r2SCAN + SOC predicts that AuSbO3 [C2/m] (remark: The undoped crystal's own electrons and holes change the coefficient by 10 μV/K or more up to 10²⁰ per cm³ at 300 K, up to 10²⁰ at 600 K and up to 10²¹ at 900 K, and the second set's often at heavier doping and lower temperature too. Those values, of which some even have their sign reversed, hang on the overlap, and on giving electrons and holes the same relaxation time. r2SCAN can close a real gap. HSE06 gives these bands a gap of 0.44 eV) has a Seebeck coefficient along the most conductive principal axis at 300 K without doping of -8 μV/K, a Seebeck coefficient along the most conductive principal axis at 600 K without doping of -22 μV/K, a Seebeck coefficient along the most conductive principal axis at 900 K without doping of -30 μV/K, a Seebeck coefficient S of the undoped material at 300 K along the axis of second-highest conductivity of -6 μV/K, a Seebeck coefficient S of the undoped material at 600 K along the axis of second-highest conductivity of -26 μV/K and a Seebeck coefficient S of the undoped material at 900 K along the axis of second-highest conductivity of -36 μV/K.